{"compound": "atomic H on Cl-precovered Rh(111) (7.0 Cl/nm²)", "system": "1.01 nm² cell", "method": "RPBE//rev-vdW-DF2", "remark": "the same calculation in rev-vdW-DF2 missed its lab check on clean surfaces", "reaction energy of formation from gaseous H2 [eV]": -0.08, "adsorption energy penalty vs. the clean surface (positive = weaker binding) [eV]": 0.29}
{"compound": "adsorbed Ru atom on hcp-Ru(10-12)", "system": "in a larger cell of 128 sites, ideal cut, lowest-energy termination", "method": "PBEsol", "remark": "not checked against measurements", "formation energy referenced to the bulk [eV]": 0.52}
{"compound": "C_ad on Mo(321)", "method": "r2SCAN+rVV10//rev-vdW-DF2", "remark": "the same calculation in rev-vdW-DF2 missed its lab check", "E_f (vs. CH4(g), H2(g)) [eV]": 1.09}
{"compound": "interstitial O in amorphous InGaZnO4", "system": "at a site where it rests at charge 0 as a peroxide ion, with O bonded to Ga at 1.98 Å, Zn at 2.23 Å, In at 2.25 Å, and O bonded to Ga at 1.97 Å, Zn at 2.43 Å, Fermi level at the conduction band minimum, against ½O2", "method": "HISS", "remark": "a learned potential made the glass; not checked against measurements, and a related check on crystals missed; a single hole may be bound too weakly; one site in one model", "charged-state formation energy (q = -1) [eV]": -0.51}
{"compound": "fluorine incorporated in place of oxygen in an amorphous In-Zn-O network (In-to-Zn ratio of 1 to 3)", "system": "at an O site originally bonded to In at 2.08 Å, In at 2.11 Å, Zn at 2.15 Å, In at 2.35 Å, Fermi level at the conduction band minimum, against ½F2 and ½O2", "method": "HSE06", "remark": "a learned potential made the glass; not checked against measurements; one site in one model; in a larger cell the conduction band may take its electrons", "charged-state formation energy (q = -1) [eV]": 2.16}